Computed values

gaseous RhCl(PF3)2 (name: chlorobis(trifluorophosphine)rhodium) was studied in ωB97M-V//ωB97X-D3(BJ) (remark: not checked against measurements), where its vertical ionization energy equals 9.34 eV, its adiabatic ionization energy equals 8.87 eV, its vertical electron affinity equals 1.80 eV, its adiabatic electron affinity equals 2.61 eV and its anion vertical detachment energy equals 3.33 eV.

Ta3AlC2 (space group P63/mmc) was studied in RPBE (remark: not checked against measurements), where its ballistic conductance per area (across the (0001) plane) equals 0.0870 ×10¹⁵ S/m², its ballistic conductance per area (across the (10-10) plane) equals 0.106 ×10¹⁵ S/m², its ballistic conductance per area (across the (11-20) plane) equals 0.107 ×10¹⁵ S/m², its ballistic conductance per area (across the (10-11) plane) equals 0.106 ×10¹⁵ S/m² and its ballistic conductance per area (mean over all planes) equals 0.101 ×10¹⁵ S/m².

Within DFT (r2SCAN), vacancy-mediated migration of Ni in tetragonal copper dialuminide (space group I4/mcm, no. 140) (substitutional on the Al site, paired with V_Al) (remark: this method missed its lab check) is found to have an activation energy of diffusion at a fixed vacancy concentration of 0.72 eV.

Within ωB97M-V/SMD//B3LYP-D4, the formation of BH2(NH2) and Si(OH)(NH2)3 from Si(NH2)3(NHBH2) and H2O in aqueous solution (un-ionized molecules at 1 M in pure water, without explicit solvation) (remark: checked against only a few measurements) is found to have a Gibbs energy of reaction at 25 °C of -57.4 kJ/mol and an electronic energy of reaction of -46.2 kJ/mol.

the Ba–Pb pair (neutral atoms, isolated) (lowest potential curve found, separated-atom asymptote set to zero) was studied in scalar-relativistic MP2 (remark: not checked against measurements), where its interaction energy (1.1 Å apart) equals 257.1 eV.

the TiI4* + H* -> TiI3* + HI* step on the Al-terminated Al3Ti(110) slab was studied in r2SCAN+rVV10//rev-vdW-DF2 (remark: the same calculation in rev-vdW-DF2 missed its lab check; may include the slab's own magnetism; probably too high; only an estimate, as no saddle converged), where its activation barrier from the separately adsorbed reactants equals 1.78 eV.

Within DLPNO-CCSD(T)/CBS//B3LYP-D4 plus ωB97M-V/SMD solvation, the reaction of liquid water with SiH2(GeH3)-H (a cluster model of SiGe) that breaks the Si-H bond (adduct-free direct route in pure H₂O, 3 explicit waters in addition to the reactants) (remark: this method missed its lab check) is found to have a Gibbs energy barrier at 25 °C (largest rise from the reactants or any minimum reached first) of 145.2 kJ/mol and a log10 of the Eyring rate per bond in s⁻¹ (25 °C, in pure water) of -12.6.

a tetragonal PbTiO3(001) thin film (space group P4mm) with platinum (001) top and bottom electrodes shorted together (21 cation planes thick, ending in TiO2, fcc Pt strained to fit the film, abrupt single-domain model, planes counted from the interface that the polarization points away from) was studied in r2SCAN+rVV10 (remark: not checked against measurements), where its density of states at the Fermi level in cation plane 1 equals 0.052 per eV per cation, its density of states at the Fermi level in cation plane 2 equals 0.0041 per eV per cation, its density of states at the Fermi level in cation plane 3 equals 0.0016 per eV per cation, its density of states at the Fermi level in cation plane 4 equals 7.5e-05 per eV per cation, its density of states at the Fermi level in cation plane 5 equals 3.4e-05 per eV per cation and its density of states at the Fermi level in cation plane 6 equals 3e-06 per eV per cation.

A Mo atom (bonded to 2 O and 2 Cl, and to O of the surface) of intact adsorbed MoO2Cl2 on dimerized Si(100) (2×1) fully covered by OH/H pairs, one per dimer, with the OH groups in line along one side of the row (adsorption density 0.85 nm⁻²) was studied in HSE06 ΔSCF on r2SCAN+rVV10 geometries (remark: its lab check passed, but had no case like this; its calibration, in a metal, may not carry over; at best metastable, as a reacted form is lower; less sure, as electrons probably drifted into a level that the hole pulls down; functionals disagree widely; less sure for a transition metal in a compound), where its core-level Mo 3d5/2 binding energy (from the vacuum level of the adsorbate-free surface, calibrated to one measured line) equals 236.79 eV.

Within DFT (PBEsol), Ni-site Zr (Zr(Ni)) in CaF2-type nickel disilicide (remark: it may have changed its form; not checked against measurements) is found to have a change in formation energy at -2% biaxial strain in the (001) plane of 226 meV and a change in formation energy at +2% biaxial strain in the (001) plane of -329 meV.

a free-standing (001) film of 8 cation layers cut from monoclinic (P21/c) Hf0.5Zr0.5O2 (Hf and Zr in alternate planes, with 2 H2O taken up on each face per 27 Å² cell) was studied in r2SCAN on r2SCAN+rVV10 geometries (remark: the same calculation in r2SCAN+rVV10 missed its lab check), where its surface energy (mean of both faces, relative to the crystal and free H2O at 0 K) equals -0.1 J/m2 and its energy change from the bare film (per H2O taken up, negative if favorable) equals -1.466 eV.

Within optB88-vdW//ωB97M-V, the gas-phase reaction SiI(CH3)3 → Si(CH2)(CH3)2 + HI (remark: the same calculation in ωB97M-V missed its lab check on main-group barriers; the saddle lies below the separated products) is found to have an activation enthalpy at 298 K (one step) of 257.0 kJ/mol.